CdAlSbTe (space group Cc, monoclinic) by r2SCAN+rVV10 → volume 31.7 Å³/atom
Lu4Ni4Pb3 (space group Immm, orthorhombic) by r2SCAN+rVV10 → volume 20.2 Å³/atom